First-principles data

tetragonal scheelite BiVO4 (#88); HSE06; calculated minimum direct band gap: 3.37 eV; calculated band gap with SOC: 3.09 eV
HeAl16 (#229); r2SCAN; cell volume per atom: 15.8 Å^3/atom
NbSi2N4 (#194), (0001)-oriented surface; r2SCAN; ionisation energy: 5.85 eV
Sc5Te6Se2 (#12), (001)-oriented surface; PBEsol; surface energy: 0.03 J/m2
Sr3PbO4 (R3m); HSEsol; calculated Eg: 2.69 eV
HgZnGa3As3Se2 (Cc); r2SCAN; ΔEf: -0.48 eV atom⁻¹
Ca10NiCr9O38(O2) (#5); r2SCAN+U; ΔEf: -2.31 eV atom⁻¹
Ca3Sn2As2Se2 (P-3m1); r2SCAN+rVV10; cell volume per atom: 25.9 Å^3/atom
Zr2CO (#227), (100)-oriented surface, slab: large; RPBE; energy of adsorption of OH (GGA-RPBE): -1.60 eV
Sr2NiF6 (P-3), ion: F, by: vacancy, directions: 1; r2SCAN+U+rVV10 (on a learned potential's structures, which DFT didn't relax again where its forces were small, with any size correction from that potential's own relaxations); F vacancy migration barrier along the lowest-energy path: 0.15 eV
Rh4Zr3Te4 (#215); r2SCAN+rVV10; modulus of rigidity (G): 47 GPa; tensile modulus: 124 GPa
CoNi (R-3m), (10-14) surface; r2SCAN; surface energy: 2.23 J/m2